Formula & Symmetry & Theory & Remark & Maximum zone-center phonon frequency (no LO-TO splitting) [cm^-1] \\
\hline
BaS₅Sr₄ & No. 71 & r²SCAN+rVV10 & without LO-TO splitting & 263 \\